First-principles data

When a (100)-oriented CaCoNiAs$_2$ surface (space group I-4m2) (d$_{slab}$ = 6.0 Å) is calculated with WC (remark: doubtful: it includes the strain energy of another functional's geometry), the surface energy per unit area is 1.35 J/m^2. We ran PBE on the (100) surface of FeCo2Ni2 (space group C2/m) (14.2 Å film) (remark: doubtful: it includes the strain energy of another functional's geometry) and found that its surface energy per unit area is 2.84 J/m^2.